Crystal	Space group	System	Functional	Energy relative to the unstrained cell [meV/atom]	Mean in-plane stress, positive in tension [GPa]
Sr2BN2Br	R-3m	-3% equibiaxial strain in (0001)	PBEsol	12.10	-3.045